Calculations on C14 WBe2 (P6_3/mmc) (spin-orbit: if heavy) with Eliashberg theory (on r2SCAN's linear response, with PBEsol's spin-orbit correction) yield a clean-limit coherence length (r2SCAN, with any SOC correction) of 114 nm, a r2SCAN Fermi-surface spread of the superconducting gap Δk, including any spin-orbit correction of 29 % and a r2SCAN λ⟨ω²⟩ with spin-orbit correction where applied of 1229 meV².

With HSE06+D3, we obtain for rhombohedral Na4SrSb2 (R-3m) a calculated energy band gap of 1.6 eV.

With DFT-PBEsol, we obtain for L21 MgNi2Sb a calculated energy band gap of 0.0 eV.

Calculations on the (0001) surface of Mg2WMoN4 (P-6m2) with DFT (r2SCAN) yield a surface formation energy of 2.7 J/m².

With DFT (r2SCAN), we obtain for rhombohedral GeSb2Te (R-3m) a ρ of 5.86 g/cm^3 and a cohesive energy per atom of 2.82 eV per atom.

Calculations on YTa6O12 (Imm2) with DFT (r2SCAN) yield a shear modulus μ of 120 GPa and a Young's modulus of elasticity of 301 GPa.

With DFT (r2SCAN), we obtain for tetragonal CaB2C2 (I4/mcm) a total magnetic moment per atom of 0.0 μ_B/atom.

Calculations on orthorhombic TlCl (Cmmm) with Meep, on r2SCAN with the gap of HSE06 yield a WGP extinction ratio at 193 nm of 31.7 dB and a WGP transmittance at 193 nm of 27 %.

Calculations on the orthorhombic LaAlN2 (0 1 0) surface (Pna2_1) with DFT (r2SCAN) yield a surface formation energy of 1.2 J/m².

With PBEsol with the coupling to phonons, we obtain for tetragonal Pd6PH3 (P4mm) a γ of 8.45 mJ/(mol K²).

With DFT (r2SCAN), we obtain for SnP (I4mm) a shear modulus μ of 42 GPa and a Young's modulus of elasticity of 105 GPa.

With DFT (r2SCAN), we obtain for trigonal CuPd2Ir3O6 (P-3m1) a mean atomic volume of 12 Å³/atom.

With HSE06, on the structure from r2SCANh, we obtain for orthorhombic Ti4Ta2O13 (Ima2) an electronic contribution to the relative permittivity at the HSE06 level of 6.03.

Calculations on the monoclinic HfZrO (1 1 -1) surface (P2_1/c) with DFT (r2SCAN) yield a surface formation energy of 2.1 J/m².

Calculations on tetragonal Be2SiO4 (I-42d) with DFT (r2SCAN) yield a r2SCAN high-frequency relative permittivity of 2.93.

In experiments on VS4 (C2/c), the density is 2.82 g/cm³ (patronite). Calculations on patronite VS4 (C2/c) with DFT (r2SCAN) yield a ρ of 2.62 g/cm^3, an energy relative to competing phases of -34 meV/atom and a cohesive energy per atom of 3.96 eV per atom.

Calculations on tetragonal BaSnGeSbAs (P4_2) (temperature: 300, bands: hse06, doping: 19) with r2SCAN's bands fitted to HSE06's (with spin-orbit coupling) yield an Eg used (HSE06+SOC, < 0 for band overlap) of 0.44 eV.

With r2SCAN+rVV10, we obtain for Ba2AuP (P21/m) a mean atomic volume of 32 Å³/atom.

With DFT (r2SCAN), we obtain for rhombohedral Ho2Rh3Ge (R-3m) an E_f of -1.0 eV per atom.

Calculations on hexagonal Ir2B (P6_3/mmc) with DFT-PBEsol yield a total magnetic moment per atom of 0.0 μ_B/atom.

Experimentally, HfTiO4 (orthorhombic, Pbcn) has a refractive index of 2.2 (film, at 550 nm, annealed, XPS Hf:Ti 0.38:0.62). With r2SCAN, of the electrons alone, at long wavelengths, we obtain for monoclinic HfTiO4 (P2_1/c) a Δn of 0.139 and a RI of 2.285.

Calculations on tetragonal InAsS4 (I-4) with DFT (r2SCAN) yield a B0 of 19 GPa.

Calculations on rhombohedral TlSbTeSe (R3m) with DFT (r2SCAN) yield a ρ of 6.98 g/cm^3, an energy relative to competing phases of 8 meV/atom and a cohesive energy per atom of 2.67 eV per atom.

With HSE06, on the structure from r2SCAN, we obtain for tetragonal GdAu3O6 (I4_1/a) an electronic contribution to the relative permittivity at the HSE06 level of 5.74.

With DFT (r2SCAN), we obtain for hexagonal NaNb2CO2 (P6_3/mmc) an E_f of -1.8 eV per atom.

With DFT (r2SCAN), we obtain for the hexagonal Mg4P6N12Te (21-30) surface (P6_3mc) a surface formation energy of 1.3 J/m².

With r2SCANh, we obtain for Ba3Ta2O5N2 (Cmc21) a high-frequency relative permittivity of 5.17, a wavenumber of the lowest optical phonon at the Γ point of 67 1/cm and a maximum phonon frequency ω_max at Γ (with NAC) of 980 1/cm.

Calculations on the tetragonal Si7Se2 (0 0 1) surface (I-4m2) with r2SCAN+rVV10 yield a VBM depth below vacuum of 5.1 eV.

Calculations on rhombohedral ScSiS3 (R-3) with r2SCAN+rVV10 yield a total magnetic moment per atom of 0.0 μ_B/atom.

With B3LYP, we obtain for orthorhombic LiAl(CN2)2 (Pbcn) a total magnetic moment per atom of 0.0 μ_B/atom.

Calculations on rhombohedral MgSc3Ti9N14 (R3) with DFT (r2SCAN) yield a shear modulus μ of 183 GPa and a Young's modulus of elasticity of 439 GPa.

With HSE06 with spin-orbit coupling where it matters, at 300 K, we obtain for rhombohedral BaSn2(OH)6 (R-3) a HSE06 density-of-states hole mass mdh of 1.03 m₀.